Simulation summary

DFT (PBE) predicts that the (010) surface of NiCuAl (Imm2) (6.6 Å film) has an E_surf of 1.82 J/m2. optB86b-vdW gives a (1 0 0) slab of WHfO4 (Pmmm, orthorhombic) (slab thickness = 7.6 Å) (remark: doubtful: it includes the strain energy of another functional's geometry) an E_surf of 1.80 J/m2. In experiments on Pt (Fm-3m), the mean surface energy is 2.28 J/m² (at the melting point). DFT (PBE) predicts that the (001) surface of Pt (Fm-3m) (9.9 Å film) (remark: doubtful: it includes the strain energy of another functional's geometry) has an E_surf of 1.95 J/m2. MACE-MPA-0 (machine-learned potential) predicts that a (11-20) slab of Al5P3As2 (R3m, rhombohedral) (slab thickness = 5.9 Å) has an E_surf of 0.74 J/m2. Experiment gives the (001) surface of MgO (Fm-3m) a surface energy of 1.2 J/m² ((001) face, extrapolated to 0 K). r2SCAN meta-GGA gives a (0 0 1) slab of magnesium oxide (slab thickness = 10.5 Å) an E_surf of 1.10 J/m2. DFT (PBE) predicts that a (0 1 0) slab of CoNiGeSi (Pmc2_1, orthorhombic) (slab thickness = 11.8 Å) has an E_surf of 1.90 J/m2. DFT (PBE) gives the (11-20) surface of Pb2SeTe (R-3m) (9.0 Å film) an E_surf of 0.23 J/m2. In the lab, ZrO2 (tetragonal, P42/nmc) shows a mean surface energy of 0.9 J/m² (powder, nanostructure, surface enthalpy, nanocrystalline, area from XRD crystallite size, oxide melt solution calorimetry). DFT (PBE) predicts that the (100) surface of ZrO2 (P42/nmc) (7.2 Å film) has an E_surf of 0.87 J/m2. PW91 gives a (11-20) slab of WMoN2 (P6_3/mmc, hexagonal) (slab thickness = 7.2 Å) (remark: doubtful: it includes the strain energy of another functional's geometry) an E_surf of 2.52 J/m2. MACE-MPA-0 (machine-learned potential) predicts that the (010) surface of HfTiSi2 (P21/m) (3.7 Å film) has an E_surf of 1.80 J/m2. DFT-LDA predicts that the (001) surface of B20 CoGe (P213) (9.2 Å film) (remark: doubtful: it includes the strain energy of another functional's geometry) has an E_surf of 1.73 J/m2. DFT (PBE) predicts that the (100) surface of Fe2Ni3 (C2/m) (3.6 Å film) has an E_surf of 2.15 J/m2.